formula & case & method & remark & difference in gas-referenced transition-state energy between the covered and clean surfaces (covered − clean) [eV] \\
\hline
loss of one H atom from adsorbed H$_2$O$_2$ to the Rh(111) surface, leaving OOH* and H*, at a CO precoverage of 9.9 per nm² & supercell area of 1.01 nm² & RPBE//rev-vdW-DF2 & the clean surface's value is doubtful & 0.95 \\
reaction Ru(CH2CHCHCH2)(PhEt)* + O* → Ru(CH2CHCHCH2)* + cyclo[C(CH2CH3)CH(O)CHCHCHCH]* on Ru(10-15) precovered with 5.9 O per nm² & 1.69 nm² cell, PhEt: ethylbenzene & rev-vdW-DF2 & this method missed its lab check on clean surfaces' barriers; the layer rearranges into a higher form than its reference, and a lower one may exist; the search may have missed a lower arrangement of the layer; the clean surface's value is doubtful; only an estimate, as no saddle converged; the clean surface's cell may differ in width; it binds differently on the clean surface & 0.67 \\
loss of one Cl atom from adsorbed MoCl$_4$ to the Mo(110) surface, leaving MoCl$_3$* and Cl*, at a CO precoverage of 10.7 per nm² & supercell area of 1.12 nm² & optB88-vdW//rev-vdW-DF2 & the same calculation in rev-vdW-DF2 missed its lab check on clean surfaces' barriers; the saddle has no imaginary mode on a rigid slab; it binds differently on the clean surface & 4.99 \\
SiH$_3$N(CH$_3$)$_2$(ads) → N(CH$_3$)$_2$(ads) + SiH$_3$(ads) on Si-terminated MoSi$_2$(112) (tetragonal phase) precovered with 8.1×10¹⁴ Cl atoms/cm² & supercell area of 1.24 nm² & RPBE//rev-vdW-DF2 & the layer has a lower arrangement that the search missed; the surface itself rearranges; the layer rearranges into a higher form than its reference, and a lower one may exist; may include a further rebuilding of the surface; it binds differently on the clean surface & 4.60 \\